First-principles data

formula  system  method  remark  result
reaction cyclo[C(CH2CH3)CH2CH2CH2CH]* → cyclo[C(CH2CH3)CH2CH2CHCH]* + H* on Ni/Si-terminated NiSi(010) (axes b < a < c)  -  rev-vdW-DF2  this method missed its lab check  activation barrier from the adsorbed reactant 1.26 eV; energy of the transition state relative to the gas-phase reactant -0.66 eV
reaction MoH2(EtCp)* → MoH(EtCp)* + H* on Mo(110)  -  rev-vdW-DF2  this method missed its lab check  activation barrier from the adsorbed reactant 0.28 eV
splitting of CHCO* into co-products CH* and CO* on the (10-11) face of ruthenium  -  RPBE//rev-vdW-DF2  -  activation barrier from the adsorbed reactant 0.18 eV
the reaction Sc(MeCp)2* → Sc(cyclo[C(CH2)CHCHCHCH])(MeCp)* + H* on Al/Sc-terminated Al3Sc(111)  -  r²SCAN+rVV10//rev-vdW-DF2  the same calculation in rev-vdW-DF2 missed its lab check  activation barrier from the adsorbed reactant 1.31 eV
TiF3* → TiF2* + F* on the Si-terminated C54-TiSi2(111) surface  -  r²SCAN+rVV10//rev-vdW-DF2  the same calculation in rev-vdW-DF2 missed its lab check; the saddle has no imaginary mode on a rigid slab  activation barrier from the adsorbed reactant 0.60 eV
transfer of one N(CH3)2 ligand from adsorbed Al(N(CH3)2)2 to the Al/Co-terminated CoAl(110) surface to leave adsorbed Al(N(CH3)2)  -  rev-vdW-DF2  this method missed its lab check  activation barrier from the adsorbed reactant 0.61 eV
reaction Ir(EtCp)(cod)* → Ir(cyclo[C(CHCH3)CHCHCHCH])(cod)* + H* on Si-terminated IrSi(011) (axes b < a < c)  cod: 1,5-cyclooctadiene  optB88-vdW//rev-vdW-DF2  the same calculation in rev-vdW-DF2 missed its lab check; the barrier may be too low, as DFT didn't follow the whole path; the barrier may be far too high, as the path may not begin at the reactant's lowest pose  activation barrier from the adsorbed reactant 1.07 eV; energy of the transition state relative to the gas-phase reactant -0.43 eV
AlH(CH3)2* dissociation to AlH(CH3)* and CH3* on Al–Ni-terminated NiAl(110) with an adlayer of 12.8 Al atoms nm⁻²  0.94 nm² surface supercell  r²SCAN+rVV10//rev-vdW-DF2  the same calculation in rev-vdW-DF2 missed its lab check on clean surfaces' barriers; the surface itself rearranges  activation barrier from the adsorbed reactant 0.31 eV; energy of the transition state relative to the gas-phase reactant -1.17 eV; energy of the transition state less that on the clean surface, both relative to the gas 0.61 eV
cyclo[CH(SiI)CHCHCHCH](ads) → cyclo[CH(Si)CHCHCHCH](ads) + I(ads) on the mixed Ru/Si-terminated (110) surface of CsCl-structured RuSi  -  optB88-vdW//rev-vdW-DF2  the same calculation in rev-vdW-DF2 missed its lab check; close to its periodic image, so may depend on the cell's size; the barrier may be far too high, as the path may not begin at the reactant's lowest pose; DFT didn't follow the whole path  activation barrier from the adsorbed reactant 0.43 eV
Rh(CH2CHCH2)(ads) → Rh(CH2CHCH)(ads) + H(ads) on the Rh(211) surface  -  optB88-vdW//rev-vdW-DF2  the same calculation in rev-vdW-DF2 missed its lab check  activation barrier from the adsorbed reactant 0.46 eV
scission of surface-bound CC(C)NH2 into surface-bound CCNH2 and a carbon adatom on Co(0001)  -  r²SCAN+rVV10//rev-vdW-DF2  the same calculation in rev-vdW-DF2 missed its lab check  activation barrier from the adsorbed reactant 1.24 eV
fragmentation of surface-bound SiH3SiH2SiH2 into SiH2SiH2 and SiH3 adsorbates on ZrSi2(021) (Si as the terminating layer, unit cell edges c < a < b)  -  rev-vdW-DF2  this method missed its lab check  activation barrier from the adsorbed reactant 0.47 eV